Calculated properties

Formula & Case & Method & Remark & Result \\
\hline
3C-GaP & Au$_\text{Ga}$, q = +1, S = 3/2, approximately T$_d$ symmetry & DFT-HSE06 & the ground state is unsure & N↑ − N↓ summed over all Au atoms 0.50 electrons; N↑ − N↓ summed over all Ga atoms 0.27 electrons; N↑ − N↓ summed over all P atoms 2.23 electrons \\
4H-SiC & Au$_\text{Si}$, 4H polytype, Si(h) site, q = -2, S = 1/2, symmetry ~Cs & DFT-HSE06 & - & N↑ − N↓ summed over all Au atoms 0.25 electrons; N↑ − N↓ summed over all C atoms 0.67 electrons; N↑ − N↓ summed over all Si atoms 0.09 electrons \\